amorphous indium gallium zinc oxide with an atomic ratio of In:Ga:Zn = 2:1:2, O atom (neighbours Zn at 1.89 Å (which has 3 O), In at 2.05 Å (5 O), In at 2.13 Å (5 O); H at 2.23 Å; 1.83 Å from the defect) at an O vacancy with one H 3.5 Å away (charge -1; as H on metal; the missing O was bonded to 1 In, 1 Ga and 1 Zn; the metals nearest to the vacant site are Zn at 1.7 Å, In at 1.9 Å, In at 2.4 Å, Zn at 3.3 Å and In at 3.4 Å) by DFT (r2SCAN) (remark: not checked against measurements; a learned potential made the glass; it may ionize in a larger cell; metals trap two of the electrons, and in HSE06 such forms are almost never as stable as charge +1; without the cell's charged background, about 0.2 eV higher per unit of positive charge; with the core hole its sign may differ) -> initial-state O 1s core-level shift (CLS) from the mean O binding energy in the defect-free film -0.47 eV, O 1s binding energy shift in the initial-state approximation, relative to the same atom without the defect -0.67 eV
amorphous In-Ga-Zn oxide (In:Ga:Zn = 4:1:1), O atom (bonded to 4 In; 3.70 Å from the defect) at an O vacancy (charge 0; the missing O was bonded to 4 In; nearest metals In at 1.9 Å, In at 2.2 Å, In at 2.3 Å, In at 2.7 Å and In at 3.9 Å) by DFT (r2SCAN) (remark: not checked against measurements; a learned potential made the glass; with the core hole its sign may differ) -> initial-state O 1s core-level shift (CLS) from the mean O binding energy in the defect-free film 0.00 eV, O 1s binding energy shift in the initial-state approximation, relative to the same atom without the defect -0.16 eV
amorphous indium gallium oxide with an atomic In:Ga ratio of 1:5, O atom (bonded to 1 In and 2 Ga; 3.06 Å from the defect) at an O vacancy (charge 0; the missing O was bonded to 1 In and 2 Ga; nearest metals Ga at 1.5 Å, Ga at 1.7 Å, In at 2.2 Å, Ga at 3.5 Å and Ga at 3.6 Å) by DFT (r2SCAN) (remark: not checked against measurements; a learned potential made the glass; with the core hole its sign may differ) -> initial-state O 1s core-level shift (CLS) from the mean O binding energy in the defect-free film -0.67 eV, O 1s binding energy shift in the initial-state approximation, relative to the same atom without the defect 0.08 eV
amorphous gallium zinc oxide with an atomic Ga:Zn ratio of 5:1, O atom (bonded to 3 Ga; 2.89 Å from the defect) at an O vacancy (charge 0; the missing O was bonded to 3 Ga; nearest metals Ga at 1.5 Å, Ga at 1.6 Å, Ga at 2.1 Å, Ga at 3.6 Å and Ga at 3.7 Å) by DFT (r2SCAN) (remark: not checked against measurements; a learned potential made the glass; with the core hole its sign may differ) -> initial-state O 1s core-level shift (CLS) from the mean O binding energy in the defect-free film -0.09 eV, O 1s binding energy shift in the initial-state approximation, relative to the same atom without the defect -0.07 eV
Ga2O3 in the amorphous phase, O atom (bonded to 3 Ga; 2.59 Å from the defect) (the lower in shift of 2 such) at an O vacancy holding one H (charge -1; as H on metal; the missing O was bonded to 3 Ga; nearest metals Ga at 1.9 Å, Ga at 2.0 Å, Ga at 2.2 Å, Ga at 3.0 Å and Ga at 3.2 Å) by DFT (r2SCAN) (remark: not checked against measurements; a learned potential made the glass; metals trap two of the electrons; without the cell's charged background, about 0.2 eV higher per unit of positive charge; with the core hole its sign may differ) -> initial-state O 1s core-level shift (CLS) from the mean O binding energy in the defect-free film -0.67 eV, O 1s binding energy shift in the initial-state approximation, relative to the same atom without the defect -0.61 eV
amorphous indium gallium zinc oxide with an atomic ratio of In:Ga:Zn = 3:2:1, O atom (bonded to 2 In and 1 Ga; 2.79 Å from the defect) at an O vacancy holding one H (charge +1; as H on metal; the missing O was bonded to 1 In and 2 Ga; nearest metals Ga at 1.7 Å, Ga at 2.1 Å, In at 2.5 Å, Ga at 3.0 Å and Zn at 3.6 Å) by DFT (r2SCAN) (remark: not checked against measurements; a learned potential made the glass; without the cell's charged background, about 0.2 eV higher per unit of positive charge; with the core hole its sign may differ) -> initial-state O 1s core-level shift (CLS) from the mean O binding energy in the defect-free film -0.06 eV, O 1s binding energy shift in the initial-state approximation, relative to the same atom without the defect -0.15 eV
amorphous indium gallium oxide with an atomic In:Ga ratio of 1:2, O atom (bonded to 1 In and 2 Ga; 3.96 Å from the defect) at interstitial H (charge -1; as a hydroxyl; nearest metals Ga at 2.5 Å, In at 2.6 Å, Ga at 2.8 Å, In at 2.9 Å and Ga at 2.9 Å) by DFT (r2SCAN) (remark: not checked against measurements; a learned potential made the glass; metals trap two of the electrons, and in HSE06 such forms are almost never as stable as charge +1; includes a lasting rearrangement of the glass; without the cell's charged background, about 0.2 eV higher per unit of positive charge; with the core hole its sign may differ) -> initial-state O 1s core-level shift (CLS) from the mean O binding energy in the defect-free film 0.30 eV, O 1s binding energy shift in the initial-state approximation, relative to the same atom without the defect 0.16 eV
amorphous In-Zn oxide (In:Zn = 1:3), O atom (bonded to 1 In and 4 Zn; to 1 In and 3 Zn without the defect; 3.64 Å from the defect) at an O vacancy holding one H (charge -1; as H on metal; the missing O was bonded to 2 In and 2 Zn; nearest metals Zn at 1.9 Å, In at 1.9 Å, Zn at 2.1 Å, In at 2.4 Å and Zn at 2.7 Å) by DFT (r2SCAN) (remark: not checked against measurements; a learned potential made the glass; it may ionize in a larger cell; metals trap two of the electrons, and in HSE06 such forms are almost never as stable as charge +1; without the cell's charged background, about 0.2 eV higher per unit of positive charge; with the core hole its sign may differ) -> initial-state O 1s core-level shift (CLS) from the mean O binding energy in the defect-free film 0.12 eV, O 1s binding energy shift in the initial-state approximation, relative to the same atom without the defect -0.33 eV
amorphous indium zinc oxide with an atomic In:Zn ratio of 1:2, O atom (bonded to 2 In and 1 Zn; 3.33 Å from the defect) at interstitial H (charge -1; as a hydroxyl; nearest metals Zn at 2.4 Å, Zn at 2.5 Å, In at 2.9 Å, Zn at 3.0 Å and In at 3.1 Å) by DFT (r2SCAN) (remark: not checked against measurements; a learned potential made the glass; it may ionize in a larger cell; metals trap two of the electrons, and in HSE06 such forms are almost never as stable as charge +1; includes a lasting rearrangement of the glass; without the cell's charged background, about 0.2 eV higher per unit of positive charge; with the core hole its sign may differ) -> initial-state O 1s core-level shift (CLS) from the mean O binding energy in the defect-free film -0.44 eV, O 1s binding energy shift in the initial-state approximation, relative to the same atom without the defect -0.27 eV
amorphous indium gallium zinc oxide with an atomic ratio of In:Ga:Zn = 3:1:2, O atom (bonded to 3 In and 1 Ga; to 2 In and 1 Ga without the defect; 2.49 Å from the defect) at an O vacancy holding one H (charge -1; as H on metal; the missing O was bonded to 3 In and 1 Ga; nearest metals In at 2.0 Å, Ga at 2.1 Å, In at 2.2 Å, In at 2.2 Å and Zn at 3.3 Å) by DFT (r2SCAN) (remark: not checked against measurements; a learned potential made the glass; it may ionize in a larger cell; metals trap two of the electrons, and in HSE06 such forms are almost never as stable as charge +1; without the cell's charged background, about 0.2 eV higher per unit of positive charge; with the core hole its sign may differ) -> initial-state O 1s core-level shift (CLS) from the mean O binding energy in the defect-free film 0.25 eV, O 1s binding energy shift in the initial-state approximation, relative to the same atom without the defect 0.28 eV
amorphous gallium zinc oxide with an atomic Ga:Zn ratio of 1:5, O atom (bonded to 4 Zn; 3.46 Å from the defect) at an O vacancy (charge +2; the missing O was bonded to 4 Zn; nearest metals Zn at 1.6 Å, Zn at 1.9 Å, Zn at 2.2 Å, Zn at 2.5 Å and Zn at 3.1 Å) by DFT (r2SCAN) (remark: not checked against measurements; a learned potential made the glass; includes a lasting rearrangement of the glass; without the cell's charged background, about 0.2 eV higher per unit of positive charge; with the core hole its sign may differ) -> initial-state O 1s core-level shift (CLS) from the mean O binding energy in the defect-free film -0.16 eV, O 1s binding energy shift in the initial-state approximation, relative to the same atom without the defect -0.70 eV
amorphous gallium zinc oxide with an atomic Ga:Zn ratio of 1:1, O atom (bonded to 3 Ga; 2.21 Å from the defect) at an O vacancy holding one H (charge +1; as H on metal; the missing O was bonded to 2 Ga and 1 Zn; nearest metals Ga at 1.5 Å, Ga at 2.1 Å, Zn at 2.3 Å, Ga at 3.3 Å and Ga at 3.4 Å) by DFT (r2SCAN) (remark: not checked against measurements; a learned potential made the glass; without the cell's charged background, about 0.2 eV higher per unit of positive charge; with the core hole its sign may differ) -> initial-state O 1s core-level shift (CLS) from the mean O binding energy in the defect-free film 0.70 eV, O 1s binding energy shift in the initial-state approximation, relative to the same atom without the defect 0.42 eV
amorphous indium gallium zinc oxide with an atomic ratio of In:Ga:Zn = 4:2:3, O atom (bonded to 1 In, 1 Ga and 1 Zn; 3.11 Å from the defect) at an O vacancy holding one H (charge -1; as H on metal; the missing O was bonded to 1 In, 1 Ga and 1 Zn; nearest metals Ga at 1.8 Å, Zn at 2.5 Å, In at 2.6 Å, Zn at 3.0 Å and In at 3.5 Å) by DFT (r2SCAN) (remark: not checked against measurements; a learned potential made the glass; it may ionize in a larger cell; metals trap two of the electrons, and in HSE06 such forms are almost never as stable as charge +1; without the cell's charged background, about 0.2 eV higher per unit of positive charge; with the core hole its sign may differ) -> initial-state O 1s core-level shift (CLS) from the mean O binding energy in the defect-free film -0.34 eV, O 1s binding energy shift in the initial-state approximation, relative to the same atom without the defect 0.12 eV
amorphous indium gallium oxide with an atomic In:Ga ratio of 2:1, O atom (bonded to 1 In and 2 Ga; 3.84 Å from the defect) at interstitial H (charge +1; as a hydroxyl; nearest metals In at 2.5 Å, In at 2.6 Å, In at 2.8 Å, Ga at 2.9 Å and In at 3.0 Å) by DFT (r2SCAN) (remark: not checked against measurements; a learned potential made the glass; includes a lasting rearrangement of the glass; without the cell's charged background, about 0.2 eV higher per unit of positive charge; with the core hole its sign may differ) -> initial-state O 1s core-level shift (CLS) from the mean O binding energy in the defect-free film 0.11 eV, O 1s binding energy shift in the initial-state approximation, relative to the same atom without the defect 0.05 eV
a-InGaZnO4 model prepared by cooling at 3 K/ps, O atom (bonded to 1 Ga and 2 Zn; 3.08 Å from the defect) at an O vacancy with one H 2.9 Å away (charge -1; as H on metal; the missing O was bonded to 3 In; the metals nearest to the vacant site are In at 1.9 Å, In at 1.9 Å, In at 2.0 Å, Zn at 2.9 Å and Ga at 3.5 Å) by DFT (r2SCAN) (remark: not checked against measurements; a learned potential made the glass; metals trap two of the electrons, and in HSE06 such forms are almost never as stable as charge +1; includes a lasting rearrangement of the glass; without the cell's charged background, about 0.2 eV higher per unit of positive charge; with the core hole its sign may differ) -> initial-state O 1s core-level shift (CLS) from the mean O binding energy in the defect-free film -0.20 eV, O 1s binding energy shift in the initial-state approximation, relative to the same atom without the defect 0.10 eV
amorphous indium gallium zinc oxide with an atomic ratio of In:Ga:Zn = 1:1:2, O atom (bonded to 2 In and 2 Zn; 2.65 Å from the defect) at interstitial H (charge +1; as a hydroxyl; nearest metals Ga at 2.5 Å, Zn at 2.6 Å, Ga at 2.7 Å, In at 2.7 Å and In at 2.8 Å) by DFT (r2SCAN) (remark: not checked against measurements; a learned potential made the glass; includes a lasting rearrangement of the glass; without the cell's charged background, about 0.2 eV higher per unit of positive charge; with the core hole its sign may differ) -> initial-state O 1s core-level shift (CLS) from the mean O binding energy in the defect-free film 0.22 eV, O 1s binding energy shift in the initial-state approximation, relative to the same atom without the defect 0.26 eV
amorphous Ga-Zn oxide (Ga:Zn = 2:1), O atom (bonded to 2 Ga and 1 Zn; 3.93 Å from the defect) at interstitial H (charge +1; as a hydroxyl; nearest metals Ga at 2.2 Å, Ga at 2.4 Å, Ga at 2.6 Å, Ga at 3.1 Å and Zn at 3.3 Å) by DFT (r2SCAN) (remark: not checked against measurements; a learned potential made the glass; without the cell's charged background, about 0.2 eV higher per unit of positive charge; with the core hole its sign may differ) -> initial-state O 1s core-level shift (CLS) from the mean O binding energy in the defect-free film -0.23 eV, O 1s binding energy shift in the initial-state approximation, relative to the same atom without the defect 0.06 eV
amorphous indium zinc oxide with an atomic In:Zn ratio of 5:1, O atom (bonded to 1 In and 2 Zn; 3.80 Å from the defect) at an O vacancy holding one H (charge -1; as H on metal; the missing O was bonded to 4 In; nearest metals In at 1.9 Å, In at 2.0 Å, In at 2.3 Å, In at 2.9 Å and Zn at 3.7 Å) by DFT (r2SCAN) (remark: not checked against measurements; a learned potential made the glass; it may ionize in a larger cell; metals trap two of the electrons, and in HSE06 such forms are almost never as stable as charge +1; without the cell's charged background, about 0.2 eV higher per unit of positive charge; with the core hole its sign may differ) -> initial-state O 1s core-level shift (CLS) from the mean O binding energy in the defect-free film -0.60 eV, O 1s binding energy shift in the initial-state approximation, relative to the same atom without the defect -0.15 eV
amorphous indium gallium zinc oxide with an atomic ratio of In:Ga:Zn = 2:1:1, O atom (bonded to 4 In; 2.38 Å from the defect) at an O vacancy with one H 2.6 Å away (charge -1; as H on metal; the missing O was bonded to 3 In; the metals nearest to the vacant site are In at 1.7 Å, In at 1.8 Å, In at 2.3 Å, In at 3.1 Å and Ga at 3.4 Å) by DFT (r2SCAN) (remark: not checked against measurements; a learned potential made the glass; it may ionize in a larger cell; metals trap two of the electrons, and in HSE06 such forms are almost never as stable as charge +1; without the cell's charged background, about 0.2 eV higher per unit of positive charge; with the core hole its sign may differ) -> initial-state O 1s core-level shift (CLS) from the mean O binding energy in the defect-free film -0.04 eV, O 1s binding energy shift in the initial-state approximation, relative to the same atom without the defect 0.27 eV
amorphous indium gallium zinc oxide with an atomic ratio of In:Ga:Zn = 1:3:6, O atom (bonded to 4 Zn; 3.69 Å from the defect) at an O vacancy (charge +2; the missing O was bonded to 1 Ga and 2 Zn; nearest metals Zn at 1.8 Å, Ga at 2.4 Å, Zn at 2.5 Å, Zn at 2.7 Å and Ga at 2.8 Å) by DFT (r2SCAN) (remark: not checked against measurements; a learned potential made the glass; includes a lasting rearrangement of the glass; without the cell's charged background, about 0.2 eV higher per unit of positive charge; with the core hole its sign may differ) -> initial-state O 1s core-level shift (CLS) from the mean O binding energy in the defect-free film 0.31 eV, O 1s binding energy shift in the initial-state approximation, relative to the same atom without the defect -0.20 eV
amorphous gallium zinc oxide with an atomic Ga:Zn ratio of 1:2, O atom (bonded to 2 Ga and 2 Zn; 3.12 Å from the defect) at an O vacancy with one H 2.6 Å away (charge -1; as H on metal; the missing O was bonded to 4 Zn; the metals nearest to the vacant site are Zn at 1.5 Å, Zn at 1.6 Å, Zn at 1.8 Å, Zn at 2.1 Å and Zn at 3.5 Å) by DFT (r2SCAN) (remark: not checked against measurements; a learned potential made the glass; metals trap two of the electrons, and in HSE06 such forms are almost never as stable as charge +1; without the cell's charged background, about 0.2 eV higher per unit of positive charge; with the core hole its sign may differ) -> initial-state O 1s core-level shift (CLS) from the mean O binding energy in the defect-free film -0.13 eV, O 1s binding energy shift in the initial-state approximation, relative to the same atom without the defect -0.15 eV
amorphous indium gallium zinc oxide with an atomic ratio of In:Ga:Zn = 1:4:1, O atom (bonded to 1 In, 2 Ga and 1 Zn; 2.41 Å from the defect) at an O vacancy holding one H (charge +1; as H on metal; the missing O was bonded to 1 In, 1 Ga and 1 Zn; nearest metals Ga at 2.1 Å, Zn at 2.1 Å, In at 2.7 Å, Ga at 2.7 Å and Zn at 3.1 Å) by DFT (r2SCAN) (remark: not checked against measurements; a learned potential made the glass; without the cell's charged background, about 0.2 eV higher per unit of positive charge; with the core hole its sign may differ) -> initial-state O 1s core-level shift (CLS) from the mean O binding energy in the defect-free film 0.24 eV, O 1s binding energy shift in the initial-state approximation, relative to the same atom without the defect 0.28 eV
In2O3 in the amorphous phase, O atom (bonded to 3 In; 3.70 Å from the defect) at interstitial H (charge +1; as a hydroxyl; nearest metals In at 2.6 Å, In at 2.6 Å, In at 2.6 Å, In at 2.7 Å and In at 2.8 Å) by DFT (r2SCAN) (remark: not checked against measurements; a learned potential made the glass; without the cell's charged background, about 0.2 eV higher per unit of positive charge; with the core hole its sign may differ) -> initial-state O 1s core-level shift (CLS) from the mean O binding energy in the defect-free film -0.48 eV, O 1s binding energy shift in the initial-state approximation, relative to the same atom without the defect -0.07 eV
amorphous indium gallium zinc oxide with an atomic ratio of In:Ga:Zn = 1:1:4, O atom (bonded to 1 Ga and 3 Zn; 3.11 Å from the defect) at an O vacancy (charge 0; the missing O was bonded to 2 Ga and 2 Zn; nearest metals Ga at 1.5 Å, Ga at 1.6 Å, Zn at 2.5 Å, Zn at 2.8 Å and Zn at 3.3 Å) by DFT (r2SCAN) (remark: not checked against measurements; a learned potential made the glass; includes a lasting rearrangement of the glass; with the core hole its sign may differ) -> initial-state O 1s core-level shift (CLS) from the mean O binding energy in the defect-free film 0.24 eV, O 1s binding energy shift in the initial-state approximation, relative to the same atom without the defect -0.24 eV
amorphous indium gallium oxide with an atomic In:Ga ratio of 1:1, O atom (neighbours Ga at 1.83 Å (which has 4 O), Ga at 1.86 Å (5 O), Ga at 2.05 Å (5 O); H at 2.28 Å; 2.28 Å from the defect) at interstitial H (charge -1; as H on metal; nearest metals Ga at 1.5 Å, Ga at 1.7 Å, Ga at 2.9 Å, In at 3.0 Å and In at 3.3 Å) by DFT (r2SCAN) (remark: not checked against measurements; a learned potential made the glass; usually not the lowest form at this charge; without the cell's charged background, about 0.2 eV higher per unit of positive charge; with the core hole its sign may differ) -> initial-state O 1s core-level shift (CLS) from the mean O binding energy in the defect-free film -0.18 eV, O 1s binding energy shift in the initial-state approximation, relative to the same atom without the defect -0.34 eV
amorphous indium gallium zinc oxide with an atomic ratio of In:Ga:Zn = 3:1:1, O atom (bonded to 1 In, 2 Ga and 1 Zn; 3.99 Å from the defect) at interstitial H (charge -1; as a hydroxyl; nearest metals Zn at 2.3 Å, In at 2.4 Å, In at 2.5 Å, In at 3.0 Å and In at 3.2 Å) by DFT (r2SCAN) (remark: not checked against measurements; a learned potential made the glass; it may ionize in a larger cell; metals trap two of the electrons, and in HSE06 such forms are almost never as stable as charge +1; without the cell's charged background, about 0.2 eV higher per unit of positive charge; with the core hole its sign may differ) -> initial-state O 1s core-level shift (CLS) from the mean O binding energy in the defect-free film 0.11 eV, O 1s binding energy shift in the initial-state approximation, relative to the same atom without the defect -0.10 eV
amorphous indium zinc oxide with an atomic In:Zn ratio of 1:1, O atom (bonded to 2 In and 1 Zn; 3.49 Å from the defect) at interstitial H (charge -1; as H on metal; nearest metals Zn at 1.6 Å, Zn at 1.6 Å, In at 2.9 Å, In at 2.9 Å and In at 3.2 Å) by DFT (r2SCAN) (remark: not checked against measurements; a learned potential made the glass; usually not the lowest form at this charge; includes a lasting rearrangement of the glass; without the cell's charged background, about 0.2 eV higher per unit of positive charge; with the core hole its sign may differ) -> initial-state O 1s core-level shift (CLS) from the mean O binding energy in the defect-free film -0.21 eV, O 1s binding energy shift in the initial-state approximation, relative to the same atom without the defect 0.17 eV
amorphous indium gallium zinc oxide with an atomic ratio of In:Ga:Zn = 2:3:1, O atom (bonded to 2 In and 1 Ga; 2.77 Å from the defect) at an O vacancy holding one H (charge +1; as H on metal; the missing O was bonded to 2 In, 1 Ga and 1 Zn; nearest metals Ga at 2.1 Å, In at 2.2 Å, Zn at 2.3 Å, In at 2.9 Å and Ga at 3.5 Å) by DFT (r2SCAN) (remark: not checked against measurements; a learned potential made the glass; without the cell's charged background, about 0.2 eV higher per unit of positive charge; with the core hole its sign may differ) -> initial-state O 1s core-level shift (CLS) from the mean O binding energy in the defect-free film -0.04 eV, O 1s binding energy shift in the initial-state approximation, relative to the same atom without the defect 0.10 eV
amorphous In-Ga oxide (In:Ga = 3:1), O atom (bonded to 4 In; 2.88 Å from the defect) at interstitial H (charge -1; as a hydroxyl; nearest metals In at 2.5 Å, In at 2.5 Å, In at 2.6 Å, In at 2.8 Å and In at 3.2 Å) by DFT (r2SCAN) (remark: not checked against measurements; a learned potential made the glass; metals trap two of the electrons, and in HSE06 such forms are almost never as stable as charge +1; includes a lasting rearrangement of the glass; without the cell's charged background, about 0.2 eV higher per unit of positive charge; with the core hole its sign may differ) -> initial-state O 1s core-level shift (CLS) from the mean O binding energy in the defect-free film 0.00 eV, O 1s binding energy shift in the initial-state approximation, relative to the same atom without the defect -0.04 eV
amorphous indium zinc oxide with an atomic In:Zn ratio of 1:5, O atom (bonded to 4 Zn; 2.84 Å from the defect) at an O vacancy holding one H (charge +1; as H on metal; the missing O was bonded to 4 Zn; nearest metals Zn at 1.9 Å, Zn at 2.0 Å, Zn at 2.0 Å, Zn at 2.6 Å and In at 3.0 Å) by DFT (r2SCAN) (remark: not checked against measurements; a learned potential made the glass; without the cell's charged background, about 0.2 eV higher per unit of positive charge; with the core hole its sign may differ) -> initial-state O 1s core-level shift (CLS) from the mean O binding energy in the defect-free film -0.09 eV, O 1s binding energy shift in the initial-state approximation, relative to the same atom without the defect 0.26 eV
amorphous In-Zn oxide (In:Zn = 2:1), O atom (bonded to 3 In and 1 Zn; 3.24 Å from the defect) at interstitial H (charge -1; as a hydroxyl; nearest metals Zn at 2.5 Å, In at 2.6 Å, In at 2.6 Å, Zn at 2.7 Å and In at 2.9 Å) by DFT (r2SCAN) (remark: not checked against measurements; a learned potential made the glass; it may ionize in a larger cell; metals trap two of the electrons, and in HSE06 such forms are almost never as stable as charge +1; includes a lasting rearrangement of the glass; without the cell's charged background, about 0.2 eV higher per unit of positive charge; with the core hole its sign may differ) -> initial-state O 1s core-level shift (CLS) from the mean O binding energy in the defect-free film 0.25 eV, O 1s binding energy shift in the initial-state approximation, relative to the same atom without the defect -0.12 eV
amorphous indium gallium zinc oxide with an atomic ratio of In:Ga:Zn = 5:1:3, O atom (bonded to 1 In, 1 Ga and 2 Zn; 3.00 Å from the defect) at an O vacancy holding one H (charge -1; as H on metal; the missing O was bonded to 3 In and 1 Zn; nearest metals In at 1.6 Å, In at 2.0 Å, Zn at 2.1 Å, In at 2.7 Å and In at 3.4 Å) by DFT (r2SCAN) (remark: not checked against measurements; a learned potential made the glass; it may ionize in a larger cell; metals trap two of the electrons, and in HSE06 such forms are almost never as stable as charge +1; without the cell's charged background, about 0.2 eV higher per unit of positive charge; with the core hole its sign may differ) -> initial-state O 1s core-level shift (CLS) from the mean O binding energy in the defect-free film -0.18 eV, O 1s binding energy shift in the initial-state approximation, relative to the same atom without the defect -0.09 eV